DFT results

At the r²SCAN shifted to the HSE06 gap + spin-orbit coupling level, U3SrRb4O12 (#229) shows a refractive index at long wavelengths of 1.96, an electronic permittivity of 3.83, a refractive index at 589 nm of 2.01, a Abbe number of 22, an onset of direct absorption at 1 per μm of 3.56 eV and a calculated onset above band gap of 0.23 eV.